First-principles data

formula, space group, system, functional, remark, result
Al2CuInO5, #156, -, HSE06, "doubtful: the k-mesh, or the interpolation on it, may be too coarse", largest spin moment on one atom 0.054 μB
CrNbCN, #123, -, TPSS, -, net magnetic moment 0.0 μB per atom
NaBe4As3, #166, -, B3LYP, -, calculated smallest direct gap 2.855 eV
K2LiScBr6, I4/m, -, r2SCAN, -, volume 30 Å³ per atom
CdGaAsSe, #160, on the lattice of CdGaSbSe, PBEsol, -, shear modulus (Hill average) 24.36 GPa; Young's modulus (Hill average) 58.44 GPa; elastic constant C11 64.26 GPa; elastic constant C12 13.96 GPa; elastic constant C13 13.64 GPa; elastic constant C33 82.44 GPa
Co2RhNi2Al5, Amm2, "+1% biaxial strain in the (010) plane, other dimensions held", PBEsol, -, "energy relative to the unstrained cell 3.229 meV/atom; mean in-plane stress, positive in tension 4.300 GPa"
SrPtF6, #225, +3% biaxial strain in the (001) plane, LDA, -, volume 20 Å³ per atom
Ga8P7Sb, #121, -, HSE06, doubtful: it includes the strain energy of another functional's geometry, formation energy -0.4 eV per atom